[r2SCAN] ZnHgSSe (P3m1): calculated band gap = 0.5 eV
[HSE06] BaCa2Sn (Cmcm), +1.6% biaxial strain in the (001) plane: calculated band gap = 0.0 eV
[PBEsol] Pt₃Se₄ (C2/m): calculated band gap = 0.0 eV
[PBEsol+D3(BJ)] Bi₂Te₃ (P3̄m1), under biaxial strain of +1% in the (0001) plane: calculated band gap = 0.5 eV; vs expt.: unstrained Bi2Te3 (tetradymite-type, R-3m): band gap = 0.13 eV (300 K)
[HSE06] Al₈GaInAs₄P₆ (Pm), under biaxial strain of -1.5% in the (001) plane: calculated band gap = 1.9 eV
[DD-RSH-CAM] Si2HCl5 (P21/c): calculated band gap = 8.5 eV
[DD-RSH-CAM] ZnAl2S2TeSe (P1), on the lattice of ZnGa2S2TeSe: calculated band gap = 3.3 eV
[M06-HF] AlCsSe₂ (Immm), at 8 GPa: calculated band gap = 7.9 eV
[r2SCAN] BaHfSe3 (Amm2): calculated band gap = 0.6 eV
[HSE06] LaY2ScP4 (Imma), -2.25% biaxial strain in the (001) plane, other dimensions held: calculated band gap = 0.0 eV
[PBEsol] enstatite (MgSiO₃), [010]–[001] shear strain: +3%: calculated band gap = 4.7 eV; vs expt.: unstrained MgSiO3 (enstatite, Pbca): band gap = 8.8 eV (300 K, normal-incidence specular reflectance)
[HSE06] AuCuBa₄Sb₂ (P4/mmm): calculated band gap = 0.6 eV
[HSE06] MgCN2 (R-3m), -1% uniaxial strain along [0001]: calculated band gap = 5.3 eV
[HSE12] Bi₂Tl₂Ca (P6₃/mmc): calculated band gap = 0.0 eV
[revM06] SrSbO₃ (C2/m): calculated band gap = 3.6 eV
[HSE06] Au₂SrBaS₂H₂ (P4mm): calculated band gap = 1.5 eV